DFT results

formula	space group	case	lab value	functional	remark	result
Sr3Mg2Cu2As4	P-3m1	-	-	PET-OMat-S+D3(BJ) (machine-learned potential)	-	K_0 57 GPa
barium neodymium ruthenium oxide Ba2NdRuO6	No. 225	-	-	PBEsol	doubtful: the run may have ended in a false, metastable or unconverged electronic or spin state	heat of formation -2.49 eV atom⁻¹
V4CdO10	Amm2	-	-	r²SCAN	-	distance from cadmium to the furthest atom in its first coordination sphere 2.212 Å
sodium gallium oxide NaGaO2	No. 194	-	NaGaO2 (β-NaFeO2 type, Pna21): density 3.91 g/cm³	r²SCAN	-	D_calc 4.214 g cm⁻³; nearest-neighbor distance averaged over all atoms 2.038 Å; lattice parameter along the a axis 3.019 Å; unit-cell parameter c 12.45 Å; mean Na-site bond distance (CN = 2) 2.092 Å
Cu2HgSiSeTe3	P1	-	-	PBEsol	-	E − E(Cm order, 67% unlike pairs) 18.64 meV per atom
Pb3ZrTiRuO9	No. 38	(100)-plane biaxial strain: -1.2%	-	PBEsol+DMFT	-	long-time d-shell moment in the paramagnet (maximum over sites) 1.542 Bohr magnetons; maximum instantaneous local moment of a d shell 1.968 Bohr magnetons
intermetallic Co7Ag	No. 187	+2.4% strain applied along the [11-20] axis	-	SOGGA	-	density of states within about 0.2 eV of the Fermi energy 0.738 states/eV per atom; spin polarization around the Fermi energy -58.52 %; maximum atom-resolved spin moment 1.669 Bohr magnetons
intermetallic Mg2Lu2Pt3	No. 166	-	-	OFR2	-	density of states within about 0.2 eV of the Fermi energy 0.490 states/eV per atom